DFT results

With r2SCAN's bands fitted to HSE06's (with spin-orbit coupling), we obtain for SiTeS in P2_1/c (temperature: 600, bands: hse06, doping: 19) a HSE06+SOC band gap of the bands used (negative for band overlap) of 2.61 eV. With r2SCAN meta-GGA, we obtain for Mn3Hf in P3m1 a bulk modulus B of 83 GPa.